Simulation summary

## monoclinic TaW4Mo in #11, Zr incorporated on the Ta sublattice, on 1 of 4 sublattice sites
HSE06 results
N(E) within ~0.4 eV of EF: 0.337 states/eV per atom

## Fe2P-type Pt2Ge
WC results
N(E) within ~0.4 eV of EF: 0.242 states/eV per atom

## tetragonal Au3Ag12In in #123, neutral Ag monovacancy (site 1 of 5), 32 atoms/cell
r²SCAN results
N(E) within ~0.4 eV of EF: 0.272 states/eV per atom

## Sc4Hf3TaN8 in R-3m
SOGGA results
N(E) within ~0.4 eV of EF: 0.257 states/eV per atom

## FePtNi5 in R3m, Co substituting for Ni (site 3 of 5), 5% Co
r²SCAN results
N(E) within ~0.4 eV of EF: 0.984 states/eV per atom
spin polarisation near the Fermi level: -71.37 %
total spin moment per cell: 27.81 μB
largest local spin magnetic moment μ_spin: 2.912 μB

## monoclinic Ca2Cu7Al3 in #10, Hg incorporated on the Al sublattice (next to 2 Al and 6 Cu), on 1 of 6 sublattice sites
vdW-DF2 results
N(E) within ~0.4 eV of EF: 0.437 states/eV per atom

## hexagonal CaRh3Ga2 in #191, neutral H interstitial, 36 atoms/cell
HSE06 results
N(E) within ~0.4 eV of EF: 0.371 states/eV per atom

## triclinic AlGe13C2 in #1, widely separated impurity pair
GGA-PBEsol results
N(E) within ~0.4 eV of EF: 0.167 states/eV per atom
binding energy Eb of the defect pair (negative for attraction): -0.004 eV